Computed values

[PET-OMAD-S (machine-learned potential)] InAl4P3Bi2 in R3m: ΔH_f = -0.2 eV per atom
[r2SCAN] Ba2OTe in P4/nmm: ΔH_f = -2.5 eV per atom
[PET-OMAD-S+D3(BJ) (machine-learned potential)] HfSSe in P3m1, (0001) in-plane biaxial strain of -2%: total energy per atom referenced to zero strain = 7.670 meV/atom, average in-plane normal stress (+ tensile, − compressive) = -2.970 GPa
[revTPSS] Al3NPAs in Imm2, -3% biaxial strain in the (001) plane: atomic volume = 17 Å^3/atom
[LDA] Ti3Te2 in I4/mmm: electronic density of states near the Fermi level (within about 0.4 eV) = 0.892 states/eV per atom
[r2SCAN] BAl4SbAs4 in Imm2, at p = 6 GPa (remark: without LO-TO splitting): top zone-centre optical mode = 611 cm⁻¹
[PBEsol] ordered Ga0.5Al0.5N in P3m1, (10-10) in-plane biaxial strain of -1.2%: atomic volume = 11 Å^3/atom
[r2SCAN] Sn4Pb2SiC in I-4: atomic volume = 28 Å^3/atom